DFT results

The reaction MoCl4* + H2 → MoHCl3* + HCl on methyl-functionalized amorphous SiO2 representing SiOCH (Si-CH3 density 2.8 nm⁻², OH density 1.4 nm⁻²) after the surface reaction O-H* + MoCl5 → O-MoCl4* + HCl (10 Pa gas pressure, 1.45 nm² cell) was studied in transition-state theory on r2SCAN+rVV10 (remark: not checked against measurements; from a constrained structure, not a true saddle; one patch of a glass that a learned potential made; the reference surface relaxed to a lower form; the slab may have a lower form; with estimated vibrations), where its Arrhenius activation energy Ea with the adsorbed state as initial state, T = 250 °C equals 0.74 eV, its log10 of the pre-exponential factor for the reaction from the adsorbed state in s⁻¹ at 250 °C equals 10.7, its lg(k/s⁻¹) for the reaction starting from the adsorbed state, 250 °C equals 3.6 and its log10 of the reaction probability per impingement at T = 250 °C equals -8.9.